Computed values

| Crystal | Symmetry | expt. | Method | Result |
|---|---|---|---|---|
| gamma-Fe2SiO4 | Fd-3m, no. 227 | bulk modulus 200 GPa (ahrensite, adiabatic, ultrasonic interferometry) | r²SCAN+U | incompressibility 200 GPa |
| MgCoF6 | R-3 | - | r2SCAN meta-GGA | mean atomic volume 12.2 Å^3/atom |
| monoclinic magnesium titanium nitride MgTi4N5 | C2/m, no. 12 | - | r²SCAN, harmonic | frequency of the lowest-lying optic mode at the Brillouin-zone centre (r²SCAN, imaginary taken as negative) 201 cm⁻¹; highest Γ-point phonon frequency without LO-TO splitting (r2SCAN) 633 cm⁻¹; lowest r2SCAN phonon frequency at zone-boundary points q = G/2 (negative if imaginary) 136 cm⁻¹; largest-magnitude imaginary frequency in the r2SCAN phonon spectrum (shown as negative, 0 if none) 0 cm⁻¹; phonon cutoff frequency from r2SCAN 659 cm⁻¹; phonon DOS centroid (r2SCAN) 405 cm⁻¹ |
| orthorhombic FeSiB | Cmcm, no. 63 | - | r2SCAN meta-GGA | mean atomic volume 10.0 Å^3/atom |